First-principles data

Calculations on SbAsTe3 (C2/m) (temperature: 600, bands: hse06, carriers: electrons, doping: 19) with strained cells' stresses (r²SCAN+rVV10) yield an input longitudinal modulus for the AMSET calculation of 48 GPa.
With r²SCAN+rVV10, we obtain for CdTiSnSe4Br2(0001) (#156) a specific surface energy of 0.13 J/m^2.
With perturbation theory (r²SCAN), we obtain for ZrI2 (#194) (temperature: 900, bands: hse06, carriers: holes, doping: 19) an AMSET input high-frequency relative permittivity of 10.9.
Calculations on RbErMgBr6 (#149) with HSE06, on the structure from r²SCAN+rVV10 yield a high-frequency dielectric constant (HSE06) of 2.66.
Calculations on TmCr6GaGe5 (#6) with DFT-r2SCAN yield a V/N of 15.7 Å^3/atom.
Calculations on NaPtRhO4 (Pmmn) with DFT-r2SCAN yield a formation energy per atom of -1.06 eV/atom.
With DFT-r2SCAN, we obtain for HfZr7O12S4 (P21) a lattice thermal conductivity κ_a at 300 K from r2SCAN BTE calculations of 3.51 W/(m K), a lattice thermal conductivity along the b axis at 300 K (BTE, r2SCAN) of 7.96 W/(m K), a lattice contribution to the c-axis thermal conductivity at 300 K from Boltzmann transport theory at the r2SCAN level of 6.68 W/(m K), a Λ_50 at 300 K (phonon BTE, r2SCAN) of 24.1 nm, a direction-averaged phonon thermal conductivity of the isotopically pure crystal at 300 K from the Boltzmann transport equation with r2SCAN of 6.11 W/(m K) and a Γ_4ph/Γ_total of heat-carrying phonons at 300 K (r2SCAN, BTE) of 3.4 %.
With r²SCAN+D4, we obtain for PtAuTe2 (R3m) a bulk modulus B_0 of 56 GPa.